Task: estimate the r2SCAN meta-GGA result for ZrTi3Au4Al4 (space group C2/m).
Answer: mean bond length at the Ti site for 14-fold coordination 2.942 angstrom and mean bond length at the Zr site for 14-fold coordination 2.999 angstrom

Task: estimate the r2SCAN meta-GGA result for Ru2Ti3Al (space group Amm2).
Answer: mean bond length at the Ti site for 14-fold coordination 2.885 angstrom

Task: estimate the r2SCAN meta-GGA result for PdTiZr (space group Cmcm).
Answer: mean bond length at the Ti site for 14-fold coordination 3.061 angstrom